Task: estimate the r²SCAN ΔSCF result for the metal atom (of those within 4 Å) whose 1s level changes most at an O vacancy (charge +2) in amorphous In-Ga-Zn oxide (In:Ga:Zn = 1:1:2) (remark: not checked against measurements; a learned potential made the glass; most sites include a lasting rearrangement of the glass).
Answer: 1-sigma scatter of the In 3d core-electron binding energy shift (ΔCEBE) across 7 sites where the atom concerned is indium 0.44 eV

Task: estimate the r²SCAN ΔSCF result for a metal with a share of the trapped electrons at interstitial H (charge -1; with two electrons trapped on metals) in amorphous In-Ga-Zn oxide (In:Ga:Zn = 1:3:6) (remark: not checked against measurements; a learned potential made the glass; some sites may ionize in a larger cell; most sites include a lasting rearrangement of the glass; most sites are probably less stable than at charge +1).
Answer: 1-sigma scatter of the In 3d core-electron binding energy shift (ΔCEBE) across 17 sites where the atom concerned is indium 0.27 eV and 1-sigma scatter of the Zn 2p core-electron binding energy shift (ΔCEBE) across 29 sites where the atom concerned is zinc 0.32 eV

Q: What does LAK ΔSCF on r²SCAN geometries give for the nearest metal to an H on metal at an O vacancy holding two H (charge +2) in amorphous In-Zn oxide (In:Zn = 1:1) (remark: not checked against measurements; a learned potential made the glass; some sites include a lasting rearrangement of the glass)?
A: The 1-sigma scatter of the In 3d core-electron binding energy shift (ΔCEBE) across 4 sites where the atom concerned is indium is 0.20 eV.

Task: estimate the r²SCAN ΔSCF result for a metal with a share of the trapped electrons at interstitial H (charge -1; with two electrons trapped on metals) in amorphous In2O3 (remark: not checked against measurements; a learned potential made the glass; most sites may ionize in a larger cell; some sites aren't minima in HSE06; most sites include a lasting rearrangement of the glass; most sites are probably less stable than at charge +1).
Answer: 1-sigma scatter of the In 3d core-electron binding energy shift (ΔCEBE) across 63 sites where the atom concerned is indium 0.21 eV

Q: What does HSE06 ΔSCF on r²SCAN geometries give for the metal atom (of those within 4 Å) whose 1s level changes most at an O vacancy (charge +2) in In-Ga-Zn oxide (amorphous, 5:1:3 metal atomic ratio) (remark: not checked against measurements; a learned potential made the glass; some sites aren't minima in HSE06; some sites include a lasting rearrangement of the glass)?
A: The 1-sigma scatter of the In 3d core-electron binding energy shift (ΔCEBE) across 13 sites where the atom concerned is indium is 0.31 eV.

Task: estimate the r²SCAN ΔSCF result for a metal with a share of the trapped electrons at interstitial H (charge -1; with two electrons trapped on metals) in In-Ga-Zn oxide (amorphous, 5:1:6 metal atomic ratio) (remark: not checked against measurements; a learned potential made the glass; most sites may ionize in a larger cell; some sites aren't minima in HSE06; most sites include a lasting rearrangement of the glass; most sites are probably less stable than at charge +1).
Answer: 1-sigma scatter of the In 3d core-electron binding energy shift (ΔCEBE) across 34 sites where the atom concerned is indium 0.18 eV and 1-sigma scatter of the Zn 2p core-electron binding energy shift (ΔCEBE) across 12 sites where the atom concerned is zinc 0.24 eV